## pristine W(110), Cl atom (bonded to 3 W of the surface; one of 2 alike) of reacted WCl5 (split into Cl3W (on W) and 2 × Cl (on W)), coverage = 0.88/nm2
r2SCAN ΔSCF on r2SCAN+rVV10 geometries results
remark: not checked against measurements; other products may be lower
core-level Cl 2p3/2 binding-energy shift (relative to Cl bonded to H in gaseous HCl, after adding the adsorbate-free surface's work function): -2.98 eV
initial-state part of the Cl 2p3/2 shift (relative to Cl bonded to H in gaseous HCl, after adding the adsorbate-free surface's work function): 1.45 eV
final-state (screening) part of the Cl 2p3/2 shift (relative to Cl bonded to H in gaseous HCl, after adding the adsorbate-free surface's work function): -4.43 eV

## the aqueous cleavage of the Si-O bond of SiF3-OSi(OH)3 (a cluster model of SiO2) by water (helped by H2SO4), 3 further explicit waters, etchant at 1 mol/L, its parts already together, associative path
ωB97M-V/C-PCM//B3LYP-D4 results
remark: this method missed its lab check; no saddle was found, so a constrained structure stands in for it
Gibbs energy of the first transition state relative to the separated reactants (Si-O forms, 25 °C): 31.8 kJ/mol

## reaction Ti(N(CH3)2)3(Cp)* → Ti(N(CH3)2)3* + (Cp)* on Al-terminated Al3Ti(110)
optB88-vdW//rev-vdW-DF2 results
remark: this method puts whole depositions too far uphill
reaction energy (each species adsorbed separately): -0.84 eV

## Ru solute at the bcc Mo Σ17(530)[001] STGB, 1.15 solutes per nm² of boundary
DFT-r2SCAN results
remark: this method missed its lab check
segregation energy from its most stable site in bulk Mo (negative if bound) (most stable site): -1.11 eV

## GaN(0001), with NH2 on three in four of the top Ga atoms and NH3 on the rest, after replacing 8.6 NH2 per nm² by F, reaction NH2(surface) + 1/2 F2(g) → F(surface) + 1/2 N2(g) + H2(g), 1.05 nm² cell
RPBE//r2SCAN+rVV10 results
remark: not checked against measurements; the polar slab has an unscreened field
mean reaction energy (from zero up to this coverage): -2.95 eV

## zinc blende SiC, point defect $\mathrm{Ag_{Si}}$, uncharged, 3 unpaired e⁻
DFT-PBEsol results
remark: from a small supercell, whose images affect the defect strongly
distance from Ag to C (the 4 nearest C): 2.11 Å
stretching force constant between Ag and C (the 4 nearest C): 6.6 eV/Å²

## reaction 3 AlH3(N(CH3)3)(g) + Ni(CH2CHCH2)2(g) → NiAl3(s) + 3 N(CH3)3(g) + 2 CH3CHCH2(g) + 7/2 H2(g)
optB88-vdW//rev-vdW-DF2 results
remark: this method missed its lab check, putting depositions too far uphill
electronic reaction energy: -2.71 eV
reaction free energy with each gas at 1 bar (200 °C): -5.45 eV
reaction free energy with each gas at 1 bar (300 °C): -6.02 eV
reaction free energy with each gas at 1 bar (400 °C): -6.59 eV

## diamond cubic Si, point defect $\mathrm{Nb_{Si}}$, total magnetic moment 1 μB for q = 0 and 2 μB for q = -1
DFT-r2SCAN results
remark: such barriers missed their lab check, and real ones can be far lower
classical capture barrier from the configuration-coordinate curves (electron capture at charge 0): 1.07 eV
Marcus capture barrier (electron capture at charge 0): 1.10 eV
Marcus capture barrier (hole capture at charge -1): 1.07 eV

## reaction AlH2(Me-amd)* → AlH(Me-amd)* + H* on Ir(111), Me-amd: N,N'-dimethylacetamidinate
harmonic transition-state theory on r2SCAN+rVV10//rev-vdW-DF2 results
remark: the same calculation in rev-vdW-DF2 missed its lab check on barriers
log10 of the reaction probability per collision from the gas (300 °C): 0.0

## Pca2₁ HfO$_{2}$ with Ce on 12.5% of cation sites, the dopants filling neighbouring cation planes one after another along a, zero stress, Hf$_{28}$Ce$_{4}$O$_{64}$ supercell, lowest-energy unconstrained polarization switching path found for 32 formula units
r2SCAN+rVV10 results
remark: not checked against measurements
switching barrier: 55.5 meV per formula unit

## dissociative electron ionisation of isolated B(PH$_{3}$) (products: B, PH$_{3}$⁺, 2 e⁻)
ωB97M-V//ωB97X-D3(BJ) results
remark: not checked against measurements; a ground state's spin is unsure
thermochemical threshold energy at 0 K: 10.23 eV

## gas-phase reaction GaCl3(OMe2) → GaCl3 + Me2O
a collision-limit estimate on r2SCAN-D4//PBE0-D3(BJ) results
remark: not checked against measurements
log10 of an upper bound on the high-pressure rate constant in s⁻¹ (200 °C): 6.7
log10 of an upper bound on the high-pressure rate constant in s⁻¹ (300 °C): 8.6
log10 of an upper bound on the high-pressure rate constant in s⁻¹ (400 °C): 10.0

## GaEt3 adsorbed on bare bixbyite In2O3(111), molecular adsorption, coverage 0.56 nm⁻²
rev-vdW-DF2//r2SCAN+rVV10 results
remark: not checked against measurements
adsorption energy (negative if bound): -1.37 eV

## YCoGe$_{2}$ (space group #63), crystal structure from r2SCAN, cell edges c, a, b in order of increasing length
PBEsol + Boltzmann transport with a constant mean free path results
remark: the same calculation in r2SCAN missed its lab check; so anisotropic that a polycrystal's value can lie far from the mean
ordinary weak-field Hall coefficient at 295 K (negative if electron-like) (field along a): 2.89 ×10⁻¹⁰ m³/C
ordinary weak-field Hall coefficient at 295 K (negative if electron-like) (field along b): 0.344 ×10⁻¹⁰ m³/C
ordinary weak-field Hall coefficient at 295 K (negative if electron-like) (field along c): 2.00 ×10⁻¹⁰ m³/C
ordinary weak-field Hall coefficient at 295 K (negative if electron-like) (averaged over directions): 1.75 ×10⁻¹⁰ m³/C

## star-C4 adsorbed on Al/Co-terminated CoAl(110), star-C4: three bare carbon atoms around a fourth
rev-vdW-DF2 results
remark: the program warned about an electronic state
shortest bond from adsorbate C to surface Co: 1.83 Å
shortest bond from adsorbate C to surface Al: 2.05 Å
C-C bond length within the adsorbate: 1.48 Å

## beta-Si$_{3}$N$_{4}$, ($\mathrm{B_{Si}}$–$\mathrm{H_{i}}$) defect complex, spin state with total moment 1 μB for defect charge -1 and 0 μB for defect charge -2, metastable form of the defect at charge -2
HISS results
remark: one charge is never the lowest (negative U); it has rearranged away from the named sites; the pair isn't bound at some charges; one vibration describes it poorly; such values missed their lab check
Huang Rhys factor (charge -1, from the geometry of charge -2): 41
effective phonon energy (charge -1, along the -1/-2 configuration coordinate): 56 meV
Huang Rhys factor (charge -2, from the geometry of charge -1): 16
effective phonon energy (charge -2, along the -1/-2 configuration coordinate): 107 meV
emission width at 0 K (electron capture at charge -1): 0.47 eV
emission width at 0 K (hole capture at charge -2): 0.68 eV

## La,Ga-codoped polar orthorhombic (Pca2_1) Hf$_{0.5}$Zr$_{0.5}$O$_{2}$ with La on 6.25% and Ga on 6.25% of the cation sites and compensating vacancies on 3.12% of the O sites, stress-free, one Hf$_{14}$Zr$_{14}$La$_{2}$Ga$_{2}$O$_{62}$ SQS, homogeneous ferroelectric reversal along the tetragonal-mediated path
HSE06 on r2SCAN+rVV10 geometries results
remark: not checked against measurements; the tetragonal structure is distorted; the reversed state isn't stable
barrier to reach the tetragonal phase: 19.8 meV per formula unit

## theta-Al$_{2}$O$_{3}$, point defect $\mathrm{Va_{Al}}$, charge -2, spin 1/2, on the Al site with 4 O at a mean 1.77 Å, about Cs symmetry, nucleus: Al with 4 O at 1.75 to 1.77 Å, 4.31 Å from the atom with the most spin, mean of 2 alike
DFT-HSE06 results
net spin on the atom (in its Voronoi cell): 0.001 electrons

## TiSi2 (space group Fddd), Cl migration by the interstitial mechanism, at rest Cl takes a site of Si and pushes that atom out, with a the shortest axis and c the longest, at the highest saddle for diffusion within the (010) plane, Cl next to 6 Si and 2 Ti, host Si displaced off the lattice sites
DFT-r2SCAN results
vibrational energy ħω of Cl in the fixed host (lower of two modes across the path): 30 meV
vibrational energy ħω of Cl in the fixed host (higher of two modes across the path): 45 meV

## Hf$_{0.5}$Zr$_{0.5}$O$_{2}$:Ba (Pca2₁, 3.12% cation-site substitution, 1.56% of O sites vacant for charge balance), (111) thin film under -3% biaxial strain, one quasirandom Zr$_{16}$Hf$_{15}$BaO$_{63}$ supercell
r2SCAN+rVV10 results
mean Born effective charge of Ba: 2.89 e
mean Born effective charge of Hf: 5.24 e
mean Born effective charge of Zr: 5.31 e
mean Born effective charge of O: -2.64 e

## slab model of the orthorhombic Pca21 Hf$_{0.5}$Zr$_{0.5}$O$_{2}$ (110) surface (free-standing, 8 cation layers), c as the polar axis, Hf layers alternating with Zr layers, each surface carrying 4 adsorbed H$_{2}$O per 37 Å²
LDA on r2SCAN+rVV10 geometries results
remark: not checked against measurements; some molecules are loosely bound and turn easily; sensitive to the arrangement of H
magnitude of the difference between its faces' vacuum levels: 0.00 eV

## Cu (space group #225), tungsten impurity atom on the (111) facet, unreconstructed (557) slab with close-packed, square-faceted steps and 12.4 Å terraces, W embedded in the outermost layer on step-foot Cu sites at 7.6 Å intervals along the step
DFT-PBEsol results
height above the unrelaxed step edge: -1.94 Å
offset from the unrelaxed step edge towards the lower terrace: 1.51 Å
shortest W-Cu distance: 2.51 Å

## layer-doped t-ZrO$_{2}$ (P42/nmc, La cation fraction 12.5%, adjacent cation planes parallel to the polar phase's ac plane filled in succession, charge compensated by vacancies on 3.12% of the O sublattice), Zr$_{28}$La$_{4}$O$_{62}$ supercell, cell shape and volume relaxed to zero stress
r2SCAN+rVV10 results
remark: not checked against measurements; the tetragonal cell is distorted, and is tetragonal only on average
Hill bulk modulus: 200 GPa
Hill shear modulus: 77 GPa

## non-crystalline InGaZnO$_{4}$ formed by cooling at 3 kelvin per picosecond, O atom (bonded to 3 In; to 4 In without the defect; 3.45 Å from the defect) at interstitial H (charge -1; as a hydroxyl; nearest metals Ga at 2.3 Å, Zn at 2.5 Å, Zn at 2.6 Å, In at 3.0 Å and Zn at 3.1 Å)
DFT-r2SCAN results
remark: such values missed their lab check; a learned potential made the glass; it may ionize in a larger cell; metals trap two of the electrons, and in HSE06 such forms are almost never as stable as charge +1
quadrupole coupling C_Q of ¹⁷O: 5.48 MHz
field-gradient asymmetry η: 0.22

## w-AlN:Sc with Sc at 25% of cation sites, filling adjacent (0001) cation layers successively, zero stress, Al$_{36}$Sc$_{12}$N$_{48}$ supercell, lowest-energy unconstrained polarization switching path found for 48 formula units
DFT-PBEsol results
remark: not checked against measurements
switching barrier: 66.3 meV per formula unit

## bare m-HfO$_{2}$($\bar{1}$11) with adsorbed C$_{2}$H$_{4}$, molecular adsorption, coverage 0.76 nm⁻²
r2SCAN+rVV10 results
adsorption energy (negative if bound): -0.66 eV

## gaseous Mg(OH)(OEt), name: ethoxo(hydroxo)magnesium
binary-encounter-Bethe (BEB) theory on Hartree-Fock orbitals with an ωB97M-V threshold results
remark: not checked against measurements
peak total electron-impact ionization cross section: 11.7 Å²
electron energy at the peak of the ionization cross section: 78 eV

## Ni5Al3 (space group Cmmm), interstitial Ni, Ni-Ni dumbbell on Ni's site, oriented about ⟨001⟩, with the a axis shorter than b
r2SCAN + dilute-defect thermodynamics results
remark: not checked against measurements
effective (Arrhenius) formation energy at 300 °C (stoichiometric crystal): 3.92 eV
effective (Arrhenius) formation energy at 300 °C (0.2 at.% excess Al): 4.09 eV
effective (Arrhenius) formation energy at 300 °C (0.2 at.% excess Ni): 3.76 eV

## one Sn atom on suspended single-layer 1H-TaS$_{2}$ with one O substituting for S on the upper side
RPBE on rev-vdW-DF2 geometries results
remark: not checked against measurements
barrier to pass through the sheet from where it lands (from above): 5.40 eV
barrier to pass through the sheet from where it lands (from below): 5.45 eV

## clean germanium (001) surface with a 2×1 reconstruction, reaction Pb (adatom) + Ge (top layer) → Pb (top layer) + Ge (adatom) (incorporation of an adatom), 2.56 nm² simulation cell
r2SCAN+rVV10 results
mean length of the Pb atom's bonds to the host (as an adatom): 2.86 Å
mean length of the Pb atom's bonds to the host (in the top layer): 2.83 Å

## MoO$_{2}$Cl$_{2}$ on bare alpha-MoO$_{3}$(010), molecular adsorption, coverage 0.77 nm⁻²
r2SCAN+rVV10 results
net Bader charge on the adsorbate: 0.03 e
vacuum level shift on adsorption: 0.02 eV

## gas-phase reaction Ru(EtCp)Me(CO)2 → Ru(EtCp)Me(CO) + CO
ωB97M-V//PBE0-D3(BJ) results
remark: this method missed its lab check
bond dissociation enthalpy at 298 K: 191.5 kJ/mol
Gibbs energy of reaction at 298 K and 1 bar: 142 kJ/mol
Gibbs energy of reaction at 500 K and 1 bar: 108 kJ/mol
Gibbs energy of reaction at 700 K and 1 bar: 74 kJ/mol